barium dititanate (Pnma, orthorhombic), lanthanum atom occupying a barium lattice site (La_{Ba}) by r²SCAN with HSE06 band edges (remark: further charges may be stable) -> emission width at 300 K (hole capture at charge 0) 0.60 eV
(111)-oriented Cu4InMg surface (F-43m, cubic), terminated by In over Cu and, on the other side, terminated by 3 Cu over Mg by r2SCAN meta-GGA -> mean surface energy 1.37 J/m², mean tensile surface stress averaged over directions 0.3 N/m
(01-1)-oriented O13P3W2 surface (P-1, triclinic), terminated by O over O (out of 3 O), WOP, O, 2 O (out of 3 O) and O, from the bulk band edges by HSE06 hybrid DFT -> electron affinity 7.10 eV
(010)-oriented silica surface (Ibam, orthorhombic), terminated by O over Si, from the bulk band edges by HSE06 hybrid DFT -> ionization potential 10.36 eV [observed: SiO2 (amorphous): ionisation energy 9.4 eV]
PbO (Cmce) by r²SCAN+rVV10 -> exfoliation energy 22.7 meV/Å², exfoliation energy 70 meV/atom, layer ionisation energy 5.09 eV
monoclinic aluminum niobate, vacancy on the oxygen sublattice (V_{O}), 4i position, fractional coordinates 0.14, 0, 0.03 by r²SCAN with HSE06 band edges (remark: further charges may be stable) -> emission width at 300 K (hole capture at charge +1) 0.77 eV
AgAl2CuSe4 (I-42m, tetragonal), nitrogen atom occupying a selenium lattice site (N_{Se}) by r²SCAN with HSE06 band edges (remark: further charges may be stable) -> emission width at 300 K (electron capture at charge 0) 0.24 eV
dysprosium oxyfluoride (R-3m, rhombohedral), vacancy on the dysprosium sublattice (V_{Dy}) by r²SCAN with HSE06 band edges (remark: further charges may be stable) -> unpaired electrons outside 4f shells (charge +3) 0.00, unpaired electrons outside 4f shells (charge +2) 1, unpaired electrons outside 4f shells (charge +1) 0.00, unpaired electrons outside 4f shells (charge 0) 1, unpaired electrons outside 4f shells (charge -2) 1, unpaired electrons outside 4f shells (charge -3) 0.00
(0001)-oriented Al4O9V2 surface (P-3c1, trigonal), terminated by Al over 3 O and Al, from the bulk band edges by r²SCAN+U -> ionization potential 4.73 eV
AuAsSe (P21/c) by r²SCAN+rVV10 -> layer electron affinity 3.89 eV, layer thickness between outermost nuclei 1.72 Å, layer spacing in the crystal 4.09 Å, shortest contact between layers 3.40 Å
Sc3S2 (R-3m), (01-15) surface, ending in Sc over S, Sc and S by r2SCAN meta-GGA -> work function 3.11 eV
SnTe (Pnma), Te on Sn's site, in the growth that favours it most by r²SCAN+rVV10 with HSE06 band edges (remark: further charges may be stable) -> formation energy with Fermi level in mid gap 1.24 eV
Bi6ZnO7(PO4)2 (C2), Li on Zn's site, in the growth that favours it most by r²SCAN with HSE06 band edges -> formation energy with Fermi level at valence band top (charge +2) -0.61 eV, formation energy with Fermi level at valence band top (charge -1) 2.11 eV
(010)-oriented Fe2La2S5 surface (Cmc21, orthorhombic), terminated by FeS2 over S by r2SCAN meta-GGA -> outer atoms move out from slab middle (Fe) -0.21 Å, outer atoms move out from slab middle (S) 0.04 Å
rubidium disulfide (P-62m, hexagonal), vacancy on the sulfur sublattice (V_{S}), Wyck. 2e, frac. coords 0 0 0.32, defect's lowest-energy growth limit by r²SCAN+rVV10 with HSE06 band edges -> formation energy with Fermi level at valence band top (charge 0) 0.13 eV, formation energy with Fermi level at valence band top (charge -1) 3.22 eV
Ga2MgN4Si (I-42m, tetragonal), antisite gallium on the magnesium sublattice (Ga_{Mg}), growth conditions most conducive to defect formation by r²SCAN with HSE06 band edges -> formation energy with Fermi level at valence band top (charge +1) -2.75 eV, formation energy with Fermi level at valence band top (charge 0) 1.40 eV
BaSe4Sn2Sr (P2/m, monoclinic), vacancy on the selenium sublattice (V_{Se}), 2n site at (0.26, 0.5, 0.26), growth conditions most favorable to the defect by r²SCAN+rVV10 with HSE06 band edges (remark: further charges may be stable; By its imaginary polar vibration the perfect crystal would distort at 0 K, and these numbers are for the undistorted form) -> formation energy with Fermi level at valence band top (charge +2) 0.26 eV, formation energy with Fermi level at valence band top (charge +1) 1.34 eV, formation energy with Fermi level at valence band top (charge 0) 2.25 eV
(110)-oriented Ag2CdSnTe4 surface (I-42m, tetragonal), terminated by CdSnTe2 over Ag2Te2 by r²SCAN+rVV10 -> work function 5.19 eV
monoclinic zirconia, vacancy-mediated sulfur diffusion on the oxygen sublattice, neutral by HSE06 hybrid DFT (remark: In HSE06, in the smaller cell, the end of a hop relaxed to below the form that HSE06's barrier counts from, so that barrier may be too low by about 0.1 eV) -> migration barrier (along [0 1 0]) 2.60 eV
zinc-blende GeSi, cadmium atom occupying a germanium lattice site (Cd_{Ge}) by r²SCAN with HSE06 band edges -> zero phonon line (electron capture at charge 0) 0.73 eV, relaxation energy (electron capture at charge 0) 0.15 eV, mean phonon energy (electron capture at charge 0) 36 meV, lower bound on the Huang Rhys factor (electron capture at charge 0) 4.1, classical barrier to nonradiative capture (electron capture at charge 0) 0.56 eV, emission peak if radiative (electron capture at charge 0) 0.58 eV
CaBiRu2O7 (Fd-3m, cubic), configurationally random alloy by r2SCAN meta-GGA -> mean nearest neighbour distances (Ca–O) 2.21 Å, mean nearest neighbour distances (Bi–O) 2.24 Å
(11-20)-oriented La10O3Si8 surface (P6/mmm, hexagonal), terminated by a half layer of Si over 2 La and, on the other side, terminated by a half layer of Si over La4Si2O by r2SCAN meta-GGA -> mean surface energy 1.01 J/m², mean tensile surface stress averaged over directions 1.2 N/m
Sr2V0.375Ti0.625O4 (I4/mmm, tetragonal), configurationally random alloy by HSE06 hybrid DFT -> computed band gap 2.70 eV
(011)-oriented AlSi2Y2 surface (Immm, orthorhombic), terminated by a half layer of Al over YSi by r2SCAN meta-GGA -> work function 3.83 eV